Simulation summary

We ran r2SCAN on CsAuTe (cesium gold telluride) (space group Pmma, orthorhombic) and found that its electronic permittivity by r2SCAN is 5.55.
We ran r2SCAN on ordered Cs0.75K0.25Au (space group Im-3m, cubic) and found that its electronic permittivity by r2SCAN is 5.71.
When LiYZnN2 (space group P3m1) is calculated with r2SCAN, the electronic permittivity by r2SCAN is 6.85.
We ran r2SCAN on beta-NNbO and found that its electronic permittivity by r2SCAN is 9.51.
We ran r2SCAN on matlockite (ClFPb) and found that its electronic permittivity by r2SCAN is 4.29.
We ran r2SCAN on Al2UO6 (aluminum uranium oxide) (space group P42/mnm, tetragonal) and found that its electronic permittivity by r2SCAN is 4.58.
We ran r2SCAN on B2Ca2MgO6 (space group C2/m, monoclinic) and found that its electronic permittivity by r2SCAN is 3.04.
When GeS3Sn (space group Cc, monoclinic) is calculated with r2SCAN, the electronic permittivity by r2SCAN is 6.05.
When FI2Na (space group P-6m2, hexagonal) is calculated with r2SCAN, the electronic permittivity by r2SCAN is 3.66.
When ordered Na0.5Li0.5NbN2 (space group R-3m, rhombohedral) is calculated with r2SCAN, the electronic permittivity by r2SCAN is 9.60.
When Ca4Li2O9Si2 (space group I-42m, tetragonal) is calculated with r2SCAN, the electronic permittivity by r2SCAN is 3.02.
When Li5O9Si2V (space group P1, triclinic) is calculated with r2SCAN, the electronic permittivity by r2SCAN is 2.75.
When KCu3S2 (potassium copper sulfide) (space group P-3m1, trigonal) is calculated with r2SCAN, the electronic permittivity by r2SCAN is 5.60.
When TlBaI3 (thallium barium iodide) (space group Cmcm, orthorhombic) is calculated with r2SCAN, the electronic permittivity by r2SCAN is 4.06.
When RbBiCl2F2 (space group Cmcm) is calculated with r2SCAN, the electronic permittivity by r2SCAN is 3.24.
We ran r2SCAN on PbLaCuS3 (space group Cmcm) and found that its electronic permittivity by r2SCAN is 8.38.
When ClInTe (space group C2/m, monoclinic) is calculated with r2SCAN, the electronic permittivity by r2SCAN is 5.73.
When C2KN3 (space group P2/c, monoclinic) is calculated with r2SCAN, the electronic permittivity by r2SCAN is 3.13.
We ran r2SCAN on CaTa2O6 (calcium tantalum oxide) (space group P-3, trigonal) and found that its electronic permittivity by r2SCAN is 3.94.
We ran r2SCAN on AtF2ISr2 (space group P4mm, tetragonal) and found that its electronic permittivity by r2SCAN is 3.56.
Experiment gives ZnSiAs2 (I-42d) an electronic permittivity of 10.475 (along c). We ran r2SCAN on chalcopyrite ZnSiAs2 (space group I-42d) and found that its electronic permittivity by r2SCAN is 10.95.
When Li3GaAl2O6 (lithium gallium aluminum oxide) (space group C2/m, monoclinic) is calculated with r2SCAN, the electronic permittivity by r2SCAN is 3.09.
We ran r2SCAN on ordered BaMg0.5Cd0.5Te2 (space group Pmc21, orthorhombic) and found that its electronic permittivity by r2SCAN is 6.24.
We ran r2SCAN on Mg3WO6 (space group R3) and found that its electronic permittivity by r2SCAN is 3.84.